Calculated properties

When Sc5NiN6 [No. 164] is calculated with AM05, the calculated bandgap energy is 0.00 eV.
We ran PET-MAD-S 1.6 (machine-learned potential) on Sr3GeSe4 [Pm-3m] and found that its mean atomic volume is 29.1 Å³/atom.